With r²SCAN, we obtain for tetragonal NiAlGe (space group P4/nmm, no. 129) a mean interband ε2 from 800 to 2500 nm of 16.
With r²SCAN, we obtain for Sc7Ir2Se2 (space group Imm2) a mean interband ε2 from 800 to 2500 nm of 32.